{"formula": "Si(100)-(2×1), with one Cl on each dimer atom", "case": "etch step (*Si)2(*SiCl)SiCl + H(g) → (*Si)(*SiCl)SiHCl + *Si• (H• breaking the Si-Si back bond), 1.18 nm² cell", "xc": "RPBE//r²SCAN+rVV10", "remark": "not checked against measurements", "adsorption energy before reaction (negative if bound) [eV]": 0.07, "reaction energy (from the separated reactants to the product) [eV]": -0.60}
{"formula": "β-Si3N4(0001) with 6.0 NH2 and 6.0 NH per nm²", "case": "reaction N-AlMeCl* + N2H4 → N-AlCl(NHNH2)* + CH4 (co-reactant's ligand exchange; following N-H* + AlMe2Cl → N-AlMeCl* + CH4; the grafted Al is bonded to one N and two NH2 of the surface), 1.50 nm² cell", "xc": "rev-vdW-DF2//r²SCAN+rVV10", "remark": "not checked against measurements", "adsorption energy before reaction (negative if bound) [eV]": -0.53, "reaction energy (from the separated reactants to the separated products) [eV]": -0.69, "reaction energy (from the separated reactants to the separated products, at the best site found) [eV]": -1.06, "reaction energy (from the separated reactants to the adsorbed products, before desorption) [eV]": -0.84, "desorption energy of the gaseous product [eV]": 0.15}
{"formula": "α-cristobalite SiO2(101) with 4.9 single silanols per nm²", "case": "reaction Mg-O-H* + TiCl4 → Mg-O-TiCl3* + HCl (next cycle's ligand exchange; following O-H* + MgCp2 → O-Mg(C5H5)* + CpH and then O-Mg(C5H5)* + H2O → O-Mg(OH)* + CpH; the grafted Mg is bonded to two O and one OH of the surface), 1.63 nm² cell", "xc": "RPBE//r²SCAN+rVV10", "remark": "not checked against measurements; includes a rearrangement of the surface; other bonds change too; the reference surface relaxed to a lower form; the starting fragment isn't quite the equation's", "adsorption energy before reaction (negative if bound) [eV]": -0.29}
{"formula": "α-AlF3(01-12) at its fivefold site", "case": "ligand transfer F* + Zn(CH3)2 → CH3* + ZnF(CH3), which hands CH3 to a top Al atom (originally bonded to 5 F), 1.92 nm² cell", "xc": "ωB97M-V//r²SCAN+rVV10", "remark": "not checked against measurements", "adsorption energy before reaction (negative if bound) [eV]": -1.09, "reaction energy (from the separated reactants to the separated products) [eV]": 1.67, "reaction energy (from the separated reactants to the adsorbed products, before desorption) [eV]": -0.32, "desorption energy of the gaseous product [eV]": 1.99}
{"formula": "Ge(100)-(2×1), with one H on each dimer atom", "case": "etch step (*Ge)2(*GeH)GeH + NF2(g) → (*Ge)2(*GeH)Ge• + NHF2(g) (NF2• taking H), 1.28 nm² cell", "xc": "RPBE//r²SCAN+rVV10", "remark": "not checked against measurements", "adsorption energy before reaction (negative if bound) [eV]": 0.14, "reaction energy (from the separated reactants to the separated products) [eV]": -0.23, "reaction energy (from the separated reactants to the adsorbed products, before desorption) [eV]": -0.12, "desorption energy of the gaseous product [eV]": -0.11}
{"formula": "otherwise adsorbate-free InN(10-10) surface", "case": "reaction GaCl3(g) + NH2* → NH(GaCl2)* + HCl(g) (exchange with a surface group; the two bonds swap partners) at a surface In atom, H on an adjacent N, 1.61 nm² surface cell", "xc": "r²SCAN+rVV10", "remark": "not checked against measurements; the surface rearranged as it relaxed", "adsorption energy before reaction (negative if bound) [eV]": -3.57, "reaction energy (from the separated reactants to the separated products) [eV]": 0.41}
{"formula": "beta-ZrF4 (-111)", "case": "ligand transfer F* + TiCl4 → Cl* + TiFCl3, which hands Cl to a top Zr atom (originally bonded to 6 F), periodic surface cell, 1.80 nm² in area", "xc": "rev-vdW-DF2//r²SCAN+rVV10", "remark": "not checked against measurements", "adsorption energy before reaction (negative if bound) [eV]": -0.33, "reaction energy (from the separated reactants to the separated products) [eV]": 0.09, "reaction energy (from the separated reactants to the adsorbed products, before desorption) [eV]": -0.29, "desorption energy of the gaseous product [eV]": 0.37}
{"formula": "GaAs(110) surface without adsorbates", "case": "reaction As(CH3)3(g) → As(CH3)2* + CH3* (dissociative adsorption; As(CH3)2 goes to the As atom and CH3 to the Ga atom) at two bonded surface atoms (bare Ga and bare As), slab model with a 1.35 nm² lateral cell", "xc": "RPBE//r²SCAN+rVV10", "remark": "not checked against measurements", "adsorption energy before reaction (negative if bound) [eV]": -0.17, "reaction energy (from the separated reactants to the product) [eV]": 0.11}